Computed values

DFT (r2SCAN) run on RhAl(110) / SiO₂(0001) α-quartz (O-terminated) coincidence interface containing interstitial C, A = 1.25 nm² per solute, coincidence lattice of 10:6 surface meshes, azimuthal rotation 0°, SiO₂ strained by 0.9% and -1.1% (remark: not checked against measurements; an idealized interface, with no sites tried inside the SiO2; the partner has distorted) finished: interstitial segregation energy from bulk RhAl at the lowest-energy segregation site (negative if exothermic) = -4.10 eV
PBE0-D3(BJ)//ωB97X-D3(BJ) run on gas-phase dissociative ionization e⁻ + GaMeBr2 → GaMeBr⁺ + Br + 2 e⁻ (remark: not checked against measurements) finished: thermochemical threshold at 0 K = 10.63 eV
ωB97M-V/SMD//B3LYP-D4 run on aqueous cleavage of the Si-N bond of Si(SiH3)(NH2)2-NHSiH3 (a cluster model of silicon-rich nitride) by acid hydrolysis with H3O⁺, 1 M etchant, 3 more waters treated explicitly, associative channel (remark: this method missed its lab check; no saddle was found, so a constrained structure stands in for it) finished: G(TS4) − G(separated reactants) for Si-N cleavage at 25 °C = -29.8 kJ/mol
r2SCAN+rVV10 run on ruthenium (101̄0) surface, bare before adsorption, with 6.5 × 10¹⁴ O atoms/cm² adsorbed, reaction 1/2 O2(g) → O(surface), surface area of 0.92 nm² per cell (remark: this method missed its lab check; r2SCAN+rVV10's magnetism here may be an artefact) finished: average reaction energy from zero to this coverage = -2.86 eV, average ΔE of reaction over the coverage range from 4.4 per nm² to the present coverage = -2.63 eV
HSE06 ΔSCF on r2SCAN+rVV10 geometries run on bare GaN(10-10), Cl atom (in C2H6ClSi; bonded to Si, and to Ga of the surface) of reacted SiMe3Cl (split into C2H6ClSi (on Ga and N) and CH3 (on Ga)), coverage 1.01 per nm² (remark: its lab check passed, but had no case like this; other products may be lower) finished: E_B(Cl 2p3/2) (adsorbate-free surface E_vac = 0, calibrated to one experimental line) = 205.22 eV
RPBE on rescaled PBEsol geometries run on NiAl (space group Pm3̄m), (5 1̄ 1) free surface, unreconstructed, vicinal to Al-ended (100), lowest-energy edge termination in PBEsol at midway chemical potentials, whose least coordinated atom is Al with 7 neighbours, with 1 fewer Al atom per period than the crystal and its terraces would have (remark: not checked against measurements) finished: surface energy γ (chemical potentials midway between the pure elements' limits) = 1.9 J/m2
DFT (r2SCAN) run on interstitially incorporated W in amorphous Ti₄₂C₁₇N₄₁, seeded in the largest open-volume sites and relaxed, site-averaged (remark: a learned potential made the glass) finished: Q_B(W), relaxed site = 1.30 e, W Bader volume at the local minimum = 14.9 Å³, magnetic moment of W at rest (not at a saddle point) = 0.0 μ_B, equilibrium distance between W and the closest atom = 2.06 angstrom
PBEsol on r2SCAN geometries run on Zr (space group P63/mmc), Co migration by the vacancy mechanism, on Zr's site, paired with a vacancy of Zr (remark: not checked against measurements; a lower path may be missing) finished: migration barrier in all three dimensions = 0.78 eV, peak energy of the highest impurity–vacancy exchange step, measured from the most strongly bound impurity–vacancy pair = 0.78 eV
r2SCAN+rVV10 run on H-terminated Si(110) (one H per top-layer Si atom), reaction Si-H* + BuSH → Si-SBu* + H2 (BuSH = butanethiol), A = 1.25 nm² per cell (remark: not checked against measurements) finished: ΔE_rxn (separated reactants → adsorbed products) = -0.74 eV, energy of the separated products relative to the separated reactants = -0.70 eV, energy of desorption of the volatile product = 0.04 eV
binary-encounter-Bethe (BEB) theory on Hartree-Fock orbitals with an ωB97M-V threshold run on gaseous SnMe3(OiPr), name: isopropoxotrimethyltin (remark: not checked against measurements) finished: Maxwellian-averaged ionization rate coefficient at an electron temperature of 2 eV = 4.4e-16 m³/s, Maxwellian-averaged ionization rate coefficient at an electron temperature of 3 eV = 3.7e-15 m³/s, Maxwellian-averaged ionization rate coefficient at an electron temperature of 5 eV = 2.6e-14 m³/s, Maxwellian-averaged ionization rate coefficient at an electron temperature of 10 eV = 1.4e-13 m³/s
LAK on r2SCAN geometries run on amorphous In-Ga-Zn oxide (In:Ga:Zn = 3:1:2), O atom (bonded to 2 In and 1 Ga at 1.87 to 2.17 Å), defect-free, quenched sample 4 (remark: such values missed their lab check; a learned potential made the glass) finished: C_Q(¹⁷O) = 5.12 MHz
hybrid DFT (HSE06) run on polar orthorhombic HfO₂ (space group Pca2₁), Oᵢ defect, most stable configuration of each charge state (remark: not checked against measurements) finished: defect level E(0/-2) − E_v, hydrostatic strain with ΔV/V₀ = -1.5% = 2.380 eV, defect level E(0/-2) − E_v, hydrostatic strain with ΔV/V₀ = +1.5% = 2.361 eV, Fermi level above E_V at which the stable charge state changes between 0 and -2, with -2% biaxial strain in the (001) plane = 2.294 eV, Fermi level above E_V at which the stable charge state changes between 0 and -2, with +2% biaxial strain in the (001) plane = 2.359 eV, thermodynamic transition level ε(0/-2) relative to the valence band maximum, uniaxial stress along [100] giving -1% strain = 2.343 eV, thermodynamic transition level ε(0/-2) relative to the valence band maximum, uniaxial stress along [100] giving +1% strain = 2.390 eV